Calculated properties

Within DFT (r2SCAN), a freestanding (112) thin film (t = 0.66 nm) of tetragonal niobium phosphide (space group I4_1md) (6-atomic-layer slab, asymmetric termination, ordered Cl adsorption on the Nb-terminated top side at a coverage of 3.4 × 10¹⁴ atoms/cm²) (remark: not checked against measurements; magnetic here, unlike the bulk, perhaps spuriously) is found to have an adsorption energy per Cl atom relative to ½ Cl2 (negative = bound, no ZPE) of -3.30 eV.